Calculated properties

quartz (silica) (P3221), B_Si-Ge_Si pair, defect charge 0, electron spin 1/2, point symmetry ~C1 / r²SCAN on HSE06 geometries / sum of B atomic spin populations 0.00 electrons / sum of Ge atomic spin populations -0.01 electrons / sum of O atomic spin populations 1.01 electrons / sum of Si atomic spin populations 0.00 electrons